Simulation summary

a-HfO₂ slab with 6.7 surface OH per nm², trimethylindium adsorbed on a full inhibitor layer of aniline (bound by aniline + OH* → C6H6N* + H2O; 4.2 per nm²), 1.19 nm² cell by transition-state theory on ωB97M-V//r2SCAN+rVV10 (remark: not checked against measurements; one patch of a glass that a learned potential made; with estimated vibrations) -> k_B T² d ln k_des/dT for molecular desorption at 250 °C 0.61 eV, log10 of the molecular desorption rate constant in s⁻¹ at 150 °C 9.0, log10 of the molecular desorption rate constant in s⁻¹ at 250 °C 10.4, log10 of the molecular desorption rate constant in s⁻¹ at 350 °C 11.4